First-principles data

Formula & Symmetry & Case & Method & Result \\
\hline
Co$_3$GePtSi$_3$ & Pm, No. 6 & +2.4% biaxial strain in the (001) plane, other dimensions held & PBE & average distance from each atom to its closest neighbor 2.344 angstrom; minimum first-shell coordination distance d$_{min}$ of Ge 2.388 angstrom; d$_{max}$ from Ge to its first coordination shell 2.870 angstrom \\
Ge3Si3N8 & R3 & +2% biaxial strain in the (10-10) plane, other dimensions held & PBEsol & average distance from each atom to its closest neighbor 1.784 angstrom; minimum first-shell coordination distance d$_{min}$ of N 1.751 angstrom; d$_{max}$ from N to its first coordination shell 1.890 angstrom \\
RbSb$_2$ & Fd$\bar{3}$m, No. 227 & on the lattice of KSb2 & PBEsol & average distance from each atom to its closest neighbor 3.404 angstrom; mean distance d$_{avg}$ of the 16 nearest atoms from the Rb site 3.816 angstrom \\
TiNb2MoCo8 & P-4m2 & +2% biaxial strain in the (100) plane, other dimensions held & PBE & average distance from each atom to its closest neighbor 2.502 angstrom; minimum first-shell coordination distance d$_{min}$ of Nb 2.743 angstrom; d$_{max}$ from Nb to its first coordination shell 2.990 angstrom \\
La2PbS4 & I-42d & +3% uniaxial strain along [110], other dimensions held & PBE & average distance from each atom to its closest neighbor 2.918 angstrom; minimum first-shell coordination distance d$_{min}$ of Pb 3.002 angstrom; d$_{max}$ from Pb to its first coordination shell 3.281 angstrom \\
epsilon-NTa & P$\bar{6}$2m, No. 189 & +3% biaxial strain in the (0001) plane, other dimensions held & PBEsol & average distance from each atom to its closest neighbor 2.120 angstrom; minimum first-shell coordination distance d$_{min}$ of N 2.081 angstrom; d$_{max}$ from N to its first coordination shell 2.196 angstrom \\
FeSi-type RuSi & - & +3.6% biaxial strain in the (001) plane, other dimensions held & PBEsol & average distance from each atom to its closest neighbor 2.410 angstrom; minimum first-shell coordination distance d$_{min}$ of Ru 2.410 angstrom; d$_{max}$ from Ru to its first coordination shell 2.956 angstrom \\
Se$_2$Te$_2$VW & P$\bar{6}$m2, No. 187 & on the lattice of WMoSe2Te2 & rev-vdW-DF2 & average distance from each atom to its closest neighbor 2.623 angstrom; mean distance d$_{avg}$ of the 6 nearest atoms from the V site 2.675 angstrom \\
LaMnOSb & P4/nmm, No. 129 & on the lattice of LaZnSbO & PBE & average distance from each atom to its closest neighbor 2.561 angstrom; mean distance d$_{avg}$ of the 8 nearest atoms from the Mn site 2.855 angstrom \\
half-Heusler AuMnSb & - & on the lattice of MnPtSb & PBEsol & average distance from each atom to its closest neighbor 2.659 angstrom; mean distance d$_{avg}$ of the 8 nearest atoms from the Au site 2.659 angstrom \\
S$_8$Si$_3$Sn & C2, No. 5 & +3.6% shear strain between [010] and [001] & PBE & average distance from each atom to its closest neighbor 2.173 angstrom; minimum first-shell coordination distance d$_{min}$ of Si 2.136 angstrom; d$_{max}$ from Si to its first coordination shell 2.171 angstrom \\
O$_6$PbSrTi$_2$ & I4mm, No. 107 & +1.5% uniaxial strain along [100], other dimensions held & PBE & average distance from each atom to its closest neighbor 2.014 angstrom; minimum first-shell coordination distance d$_{min}$ of O 1.770 angstrom; d$_{max}$ from O to its first coordination shell 1.991 angstrom \\
Co$_2$Pt$_2$SiSn$_3$ & Pm, No. 6 & on the lattice of Pt2Co2SiGe3 & PBEsol & average distance from each atom to its closest neighbor 2.341 angstrom; mean radius of the first coordination shell around the tin site 2.559 angstrom \\
tetragonal CaO$_3$Ti & I4/mcm, No. 140 & +2% biaxial strain in the (001) plane, other dimensions held & PBE & average distance from each atom to its closest neighbor 2.078 angstrom; minimum first-shell coordination distance d$_{min}$ of Ca 2.479 angstrom; d$_{max}$ from Ca to its first coordination shell 2.759 angstrom \\
PbSZr & P4/nmm, No. 129 & -4.5% biaxial strain in the (001) plane, other dimensions held & PBEsol & average distance from each atom to its closest neighbor 2.627 angstrom; minimum first-shell coordination distance d$_{min}$ of S 2.598 angstrom; d$_{max}$ from S to its first coordination shell 2.757 angstrom \\
CSi & P$\bar{6}$m2, No. 187 & +3.6% biaxial strain in the (0001) plane, other dimensions held & rev-vdW-DF2 & average distance from each atom to its closest neighbor 1.853 angstrom; minimum first-shell coordination distance d$_{min}$ of C 1.853 angstrom; d$_{max}$ from C to its first coordination shell 1.853 angstrom \\
Ge$_2$O$_6$Sn & C222, No. 21 & on the lattice of SnSi2O6 & PBEsol & average distance from each atom to its closest neighbor 1.728 angstrom; mean distance d$_{avg}$ of the 4 nearest atoms from the Ge site 1.707 angstrom \\
SrTe$_3$Zr & P6$_3$/mmc, No. 194 & on the lattice of BaZrTe3 & PBE & average distance from each atom to its closest neighbor 3.108 angstrom; mean distance d$_{avg}$ of the 12 nearest atoms from the Sr site 3.915 angstrom \\
PbSnP2 & R3m & +4.5% biaxial strain in the (0001) plane, other dimensions held & PBE+D3(BJ) & average distance from each atom to its closest neighbor 2.601 angstrom; minimum first-shell coordination distance d$_{min}$ of P 2.503 angstrom; d$_{max}$ from P to its first coordination shell 2.753 angstrom \\
GeO$_8$Si$_2$Sn & Pmmm, No. 47 & +1.5% shear strain between [100] and [001] & PBE & average distance from each atom to its closest neighbor 1.843 angstrom; minimum first-shell coordination distance d$_{min}$ of Si 1.759 angstrom; d$_{max}$ from Si to its first coordination shell 1.970 angstrom \\
Ge3Si & P3m1 & +2.4% biaxial strain in the (0001) plane, other dimensions held & PBEsol & average distance from each atom to its closest neighbor 2.458 angstrom; minimum first-shell coordination distance d$_{min}$ of Si 2.434 angstrom; d$_{max}$ from Si to its first coordination shell 2.466 angstrom \\
InGaO3 & R32 & -2.25% biaxial strain in the (0001) plane, other dimensions held & PBE & average distance from each atom to its closest neighbor 2.024 angstrom; minimum first-shell coordination distance d$_{min}$ of O 1.971 angstrom; d$_{max}$ from O to its first coordination shell 2.081 angstrom \\
Br$_4$K$_2$Pt & P4/mmm, No. 123 & +2.4% biaxial strain in the (001) plane, other dimensions held & PBE & average distance from each atom to its closest neighbor 2.772 angstrom; minimum first-shell coordination distance d$_{min}$ of Br 2.469 angstrom; d$_{max}$ from Br to its first coordination shell 2.469 angstrom \\
AgSeTe$_2$ & I4/mmm, No. 139 & -4.5% uniaxial strain along [001], other dimensions held & r2SCAN & average distance from each atom to its closest neighbor 2.905 angstrom; minimum first-shell coordination distance d$_{min}$ of Te 2.905 angstrom; d$_{max}$ from Te to its first coordination shell 2.931 angstrom \\
S$_2$V & - & free-standing 2D crystal, on the lattice of TaS2 & PBE & average distance from each atom to its closest neighbor 2.419 angstrom; thickness d from the bottommost to the topmost atom 2.917 angstrom; mean distance d$_{avg}$ of the 6 nearest atoms from the V site 2.419 angstrom \\
Re$_2$S$_3$Se & P3m1, No. 156 & on the lattice of W2S3Se & rev-vdW-DF2 & average distance from each atom to its closest neighbor 2.426 angstrom; mean distance d$_{avg}$ of the 6 nearest atoms from the Re site 2.446 angstrom \\
cubic perovskite caesium cadmium fluoride & - & +2% strain along [110], no Poisson relaxation & PBEsol & average distance from each atom to its closest neighbor 2.430 angstrom; minimum first-shell coordination distance d$_{min}$ of Cs 3.162 angstrom; d$_{max}$ from Cs to its first coordination shell 3.225 angstrom \\
HfNb$_2$Se$_8$Zr & - & free-standing 2D crystal & PBEsol & average distance from each atom to its closest neighbor 2.603 angstrom; thickness d from the bottommost to the topmost atom 3.341 angstrom; lattice parameter a 3.555 angstrom; b 12.37 angstrom; mean distance d$_{avg}$ of the 6 nearest atoms from the Nb site 2.603 angstrom \\
ScPd3 & Pm-3m & on the lattice of ScAl3 & PBEsol & average distance from each atom to its closest neighbor 2.880 angstrom; mean distance d$_{avg}$ of the 12 nearest atoms from the Pd site 2.880 angstrom \\
Cu$_2$Ge$_2$Th & I4/mmm, No. 139 & on the lattice of ThPt2Ge2 & r2SCAN & average distance from each atom to its closest neighbor 2.673 angstrom; mean distance d$_{avg}$ of the 4 nearest atoms from the Cu site 2.514 angstrom \\
MoN$_2$V & P6$_3$/mmc, No. 194 & +1.6% biaxial strain in the (0001) plane, other dimensions held & PBE & average distance from each atom to its closest neighbor 2.117 angstrom; minimum first-shell coordination distance d$_{min}$ of V 2.089 angstrom; d$_{max}$ from V to its first coordination shell 2.089 angstrom \\
IPbSbSr & R3m, No. 160 & on the lattice of SrPbAsI & rev-vdW-DF2 & average distance from each atom to its closest neighbor 3.119 angstrom; mean distance d$_{avg}$ of the 6 nearest atoms from the Sb site 3.102 angstrom \\